Computed values

r²SCAN+rVV10 run on I₃Cl (Pmmn, orthorhombic) finished: ρ = 4.63 g/cm^3, formation energy with respect to competing phases = -9 meV per atom, energy of cohesion = 1.56 eV atom⁻¹
DFT-r2SCAN run on Y2ReRu3 (P63/mmc) finished: ρ = 10.35 g/cm^3, formation energy with respect to competing phases = 7 meV per atom, energy of cohesion = 6.08 eV atom⁻¹, DOS(E_F) = 0.77 per eV per atom
DFT-r2SCAN run on GeSi (P6̄m2, hexagonal) finished: ρ = 3.92 g/cm^3, formation energy with respect to competing phases = 24 meV per atom, energy of cohesion = 4.25 eV atom⁻¹
DFT-r2SCAN run on KHf3P4 (R-3m) finished: ρ = 6.96 g/cm^3, formation energy with respect to competing phases = 26 meV per atom, energy of cohesion = 5.38 eV atom⁻¹, DOS(E_F) = 0.22 per eV per atom
DFT (LDA) run on In₃Sc₂ (P4/m, tetragonal) finished: ρ = 6.84 g/cm^3, DOS(E_F) = 0.75 per eV per atom
DFT-r2SCAN run on ZnCaP₂ (P4/mmm, tetragonal) finished: ρ = 3.35 g/cm^3, formation energy with respect to competing phases = 738 meV per atom, energy of cohesion = 2.73 eV atom⁻¹, DOS(E_F) = 0.59 per eV per atom
DFT-r2SCAN run on Pa2NiSi3 (P-6m2) finished: ρ = 9.35 g/cm^3, formation energy with respect to competing phases = -10 meV per atom, energy of cohesion = 5.92 eV atom⁻¹, DOS(E_F) = 0.79 per eV per atom
r²SCAN+rVV10 run on NIBr (C2/m, monoclinic) finished: ρ = 3.70 g/cm^3, formation energy with respect to competing phases = 31 meV per atom, energy of cohesion = 2.61 eV atom⁻¹
r²SCAN+rVV10 run on ZnNa₂Br₄ (I4̄2m, tetragonal) finished: ρ = 3.07 g/cm^3, formation energy with respect to competing phases = 76 meV per atom, energy of cohesion = 2.80 eV atom⁻¹
optB86b-vdW run on α-germanium telluride finished: ρ = 6.07 g/cm^3, formation energy with respect to competing phases = -56 meV per atom; vs measured: density = 6.2 g/cm³ (rhombohedral, low-temperature, experimental density)
DFT-r2SCAN run on Pt₄PaY (I4mm, tetragonal) finished: ρ = 15.63 g/cm^3, formation energy with respect to competing phases = -15 meV per atom, energy of cohesion = 6.74 eV atom⁻¹, DOS(E_F) = 0.40 per eV per atom
DFT-r2SCAN run on La2Cu (I4/mmm) finished: ρ = 6.34 g/cm^3, energy of cohesion = 3.98 eV atom⁻¹, DOS(E_F) = 1.043 per eV per atom
DFT-r2SCAN run on NiY₂C₂ (I4/mmm, tetragonal) finished: ρ = 5.47 g/cm^3, formation energy with respect to competing phases = 137 meV per atom, energy of cohesion = 5.96 eV atom⁻¹, DOS(E_F) = 0.25 per eV per atom
DFT-r2SCAN run on Ac2PtTl4In4 (P4/mmm) finished: ρ = 10.44 g/cm^3, energy of cohesion = 3.26 eV atom⁻¹, DOS(E_F) = 0.363 per eV per atom
DFT-r2SCAN run on TcP₃ (Pnma, orthorhombic) finished: ρ = 5.14 g/cm^3, formation energy with respect to competing phases = -3 meV per atom, energy of cohesion = 4.63 eV atom⁻¹
DFT-r2SCAN run on MoAsP (Cmc2₁, orthorhombic) finished: ρ = 7.05 g/cm^3, formation energy with respect to competing phases = 41 meV per atom, energy of cohesion = 4.39 eV atom⁻¹, DOS(E_F) = 0.17 per eV per atom
DFT-r2SCAN run on MgY₄Ge₃ (P3̄1m, trigonal) finished: ρ = 5.16 g/cm^3, energy of cohesion = 4.55 eV atom⁻¹, DOS(E_F) = 0.169 per eV per atom
DFT-r2SCAN run on HfCsF₅ (P1, triclinic) finished: ρ = 5.79 g/cm^3
r²SCAN+rVV10 run on K₂H (P3̄m1, trigonal) finished: ρ = 1.20 g/cm^3, formation energy with respect to competing phases = 79 meV per atom, energy of cohesion = 1.52 eV atom⁻¹, DOS(E_F) = 0.27 per eV per atom
DFT-r2SCAN run on AuAgRb₂H₆ (I4/mmm, tetragonal) finished: ρ = 4.95 g/cm^3, formation energy with respect to competing phases = 7 meV per atom, energy of cohesion = 2.34 eV atom⁻¹
DFT-PBE run on AgPtNb₆ (Pm3̄, cubic) finished: ρ = 10.07 g/cm^3, formation energy with respect to competing phases = 83 meV per atom, energy of cohesion = 6.37 eV atom⁻¹, DOS(E_F) = 1.22 per eV per atom
r²SCAN+rVV10 run on Zr₂SiAsTe₂ (Pccm, orthorhombic) finished: ρ = 6.42 g/cm^3, formation energy with respect to competing phases = 19 meV per atom, energy of cohesion = 5.12 eV atom⁻¹, DOS(E_F) = 0.22 per eV per atom
r²SCAN+rVV10 run on Pb2PaO4Cl (P4/mmm) finished: ρ = 9.13 g/cm^3, formation energy with respect to competing phases = -52 meV per atom, energy of cohesion = 5.74 eV atom⁻¹
r²SCAN+rVV10 run on CsBOS (R3m) finished: ρ = 3.12 g/cm^3, formation energy with respect to competing phases = 62 meV per atom, energy of cohesion = 5.03 eV atom⁻¹
DFT-r2SCAN run on GaBe₃LiS₅ (P1, triclinic) finished: ρ = 2.69 g/cm^3, energy of cohesion = 4.23 eV atom⁻¹
r²SCAN+rVV10 run on Hf2SeS3 (R-3m) finished: ρ = 6.22 g/cm^3, formation energy with respect to competing phases = 10 meV per atom, energy of cohesion = 5.95 eV atom⁻¹
DFT-r2SCAN run on W₃Y₂Cs₂O₁₃ (C2/c, monoclinic) finished: ρ = 4.70 g/cm^3, formation energy with respect to competing phases = 100 meV per atom, energy of cohesion = 6.24 eV atom⁻¹
DFT-r2SCAN run on PaSi (Cmcm, orthorhombic) finished: ρ = 10.10 g/cm^3, energy of cohesion = 5.98 eV atom⁻¹, DOS(E_F) = 1.563 per eV per atom
DFT-r2SCAN run on RhBaNaH₆ (F4̄3m, cubic) finished: ρ = 3.80 g/cm^3, formation energy with respect to competing phases = -25 meV per atom, energy of cohesion = 3.07 eV atom⁻¹
DFT-r2SCAN run on Sn₃SeS₂ (Pnma, orthorhombic) finished: ρ = 5.21 g/cm^3, formation energy with respect to competing phases = 3 meV per atom, energy of cohesion = 3.51 eV atom⁻¹
DFT-r2SCAN run on Ge2SCl2 (Cmcm) finished: ρ = 2.75 g/cm^3, formation energy with respect to competing phases = 28 meV per atom, energy of cohesion = 3.30 eV atom⁻¹
DFT-r2SCAN run on Li9Zn2P2F7 (Imm2) finished: ρ = 2.99 g/cm^3, formation energy with respect to competing phases = 58 meV per atom, energy of cohesion = 3.86 eV atom⁻¹